Formula  Symmetry  Functional  Formation energy [eV atom⁻¹]  expt.
Ti<sub>5</sub>Cu<sub>3</sub>As<sub>6</sub>  No. 164  r2SCAN meta-GGA  -0.66  -
Li<sub>8</sub>V<sub>9</sub>O<sub>12</sub>(AsO<sub>4</sub>)<sub>7</sub>  No. 6  r2SCAN+U  -2.13  -
hexagonal Ru3HoB2  P6/mmm  DFT (PBE)  -0.47  -
RhI2Br  C2/m  r2SCAN+rVV10  -0.42  -
PbBr2  P42/mnm  r2SCAN+rVV10  -1.00  PbBr2 (Pnma): formation enthalpy -277.4 kJ/mol, or -0.9584 eV/atom (298 K)
NiFeReO<sub>6</sub>  No. 102  r2SCAN+U  -1.62  -
Lu<sub>2</sub>TeO<sub>6</sub>  No. 149  HSE06 hybrid DFT  -2.48  -
Hf<sub>3</sub>Ru<sub>2</sub>Ge<sub>3</sub>  No. 63  DFT (PBE)  -0.61  -
Fe2Co3NiSi2  P-4m2  r2SCAN meta-GGA  -0.35  -
NaMnSe<sub>2</sub>  No. 6  r2SCAN meta-GGA  -0.84  -
ZrIrGa<sub>2</sub>  No. 63  r2SCAN meta-GGA  -0.77  -
TaNb3Re3Os2  I4mm  r2SCAN meta-GGA  -0.23  -
Mg<sub>2</sub>ZnP<sub>2</sub>  No. 156  r2SCAN+rVV10  -0.63  -
Na<sub>2</sub>CuFeF<sub>6</sub>  No. 225  r2SCAN+U  -2.41  -
NaRa2IO6  Fm-3m  r2SCAN meta-GGA  -1.94  -
Sc<sub>7</sub>As<sub>9</sub>  No. 225  r2SCAN meta-GGA  -1.30  -